Formula  Space group  System  Theory  Remark  Result
gas-phase homolytic dissociation of WOCl4(thf) into WCl4(thf) and an O atom  -  thf: tetrahydrofuran  PBE0-D3(BJ)//ωB97X-D3(BJ)  not checked against measurements  0 K bond dissociation energy 5.78 eV
TiO2(101) (anatase, clean surface)  -  In atom (bonded to 3 C, and to O of the surface) of intact adsorbed InMe3, at a coverage of 0.86/nm²  r2SCAN on r2SCAN+rVV10 geometries  -  ground-state Bader charge of In 1.29 e; Bader charge of In with the core hole (hole charge included) 1.67 e; number of electrons gained by the adsorbate on core-hole formation from Bader analysis, which overestimates the charge transfer 0.16
H2 dissociation (H2* → 2 H*) on Ir(111) with 1.2 preadsorbed Cp ligands per nm²  -  1.61 nm² surface supercell  RPBE//rev-vdW-DF2  the saddle is mainly another motion than the bond's breaking; the clean surface's cell may differ in width; the clean surface's value is doubtful  E_TS(covered) − E_TS(clean), both relative to the gas phase 0.05 eV
hydroxylated (101) face of α-cristobalite SiO2 with 4.9 OH nm⁻² present as single silanols  -  band of the Si-O stretch of OH bonded to Si (mixed with the motion of the slab's own bonds; the lower in wavenumber of 2 such; one mode per cell) at the reacting site after the step O-H* + SiH3(NiPr2) → O-SiH3* + HNiPr2, 1.6 nm² supercell  rev-vdW-DF2  another conformer than in r2SCAN+rVV10; the product may have lower forms  mean bond length ⟨r⟩ of the stretching bonds 1.644 angstrom
hydroxylated monoclinic HfO2(-111), with 2.3 terminal OH, 2.3 bridging OH and 2.3 H2O per nm²  -  recoil ejection of OH from the surface, kick along the outward normal to the group OH as a whole, which has 1 O-Hf bond to the surface and whose O lies 0.56 Å below the highest atom, 1.31 nm² cell at 0 K  r2SCAN molecular dynamics  not checked against measurements; the fragment may still share charge with the slab where its flight was stopped  estimated outward kinetic energy of the ejected OH after a recoil of 8.088 eV 0.41 eV
Cu2O  Pn-3m  Na on Cu's site next to Zn on Cu's site, charge +1  r2SCAN  -  Bader charge on a single O atom at 0.9 Å from the defect centre -1.16 e; average partial charge from Bader analysis of 2 copper atoms 2.5 Å away from the defect center 0.55 e; Bader charge on a single O atom at 3.2 Å from the defect centre -1.13 e; average partial charge from Bader analysis of 2 copper atoms 3.3 Å away from the defect center 0.55 e; Bader charge on a single Cu atom at 3.5 Å from the defect centre 0.54 e; Bader charge on a single O atom at 3.7 Å from the defect centre -1.14 e
reaction Ru(EtCp)2* → Ru(EtCp)* + (EtCp)* on Ru(10-15) precovered with 1.2 (EtCp) per nm²  -  1.69 nm² surface supercell  harmonic transition-state theory on optB88-vdW//rev-vdW-DF2  the same calculation in rev-vdW-DF2 missed its lab check on clean surfaces' barriers; an adsorbate's ring lies on the surface, and has nearly left its metal; an adsorbed state may be short-lived; the barrier may be far too high, as the path may not begin at the reactant's lowest pose; may be too fast, as any rise to the separated fragments isn't counted  log10 of the forward rate constant in s⁻¹ at 200 °C 9.3; log10 of the forward rate constant in s⁻¹ at 300 °C 9.9; log10 of the forward rate constant in s⁻¹ at 400 °C 10.4
bare Cu(111)  -  Br atom (in BrGa; bonded to Ga) of reacted GaBr3 (split into BrGa (on Cu) and 2 × Br (on Cu)), coverage 1.14 per nm²  r2SCAN ΔSCF on r2SCAN+rVV10 geometries  its lab check passed, but had no case like this; other products may be lower; a charge-transfer final state, so the main line may lie higher  BE(Br 3d5/2) relative to the Fermi edge with single-line experimental calibration 68.88 eV